Computed values

We ran r2SCAN on Na4SrP2 in R-3m and found that its hole effective mass (harmonic mean over directions) is 0.712 m0.